Computed values

h-BN in P63/mmc, Si on B's site next to Si on B's site, at the measured lattice, charge +1, spin 1/2, about C1 symmetry by hybrid DFT (HSE06) → total boron spin population 0.09 electrons, total nitrogen spin population 0.31 electrons, total silicon spin population 0.60 electrons